1. La<sub>2</sub>Y<sub>2</sub>Si<sub>3</sub> (P-6m2, hexagonal), at p = 4.5 GPa: LDA (VWN) density of states within about 0.2 eV of the Fermi level 0.924 states/eV per atom
2. cubic Laves phase LaAl2 (Fd-3m): WC density of states within about 0.2 eV of the Fermi level 0.640 states/eV per atom
3. Au<sub>4</sub>AgIn<sub>2</sub>Sn (Pmm2, orthorhombic), uniaxial strain ∥ [100]: -1.5%: r²SCAN density of states within about 0.2 eV of the Fermi level 0.316 states/eV per atom, energy relative to the unstrained cell 0.607 meV/atom, uniaxial stress, positive in tension -0.495 GPa
4. InGaSe<sub>3</sub> (R32, rhombohedral): r2SCAN+SOC (remark: doubtful) density of states within about 0.2 eV of the Fermi level 0.016 states/eV per atom
5. C49 TiSi2 (Cmcm), -1.5% uniaxial strain along [010]: GGA-PBEsol density of states within about 0.2 eV of the Fermi level 0.261 states/eV per atom, energy relative to the unstrained cell 2.026 meV/atom, uniaxial stress, positive in tension -2.998 GPa
6. Cu<sub>2</sub>ZnSnO<sub>4</sub> (P4mm, tetragonal), at p = 6 GPa: r²SCAN (remark: doubtful: the cell's symmetry or starting geometry may have kept it from a lower structure) density of states within about 0.2 eV of the Fermi level 0.326 states/eV per atom
7. TaC (P-62m), on the lattice of TaN: r2SCAN+SOC density of states within about 0.2 eV of the Fermi level 0.553 states/eV per atom
8. Cr<sub>3</sub>Re (P4/mmm, tetragonal): LDA (VWN) density of states within about 0.2 eV of the Fermi level 1.071 states/eV per atom, mean Fermi velocity 3.491 10⁵ m/s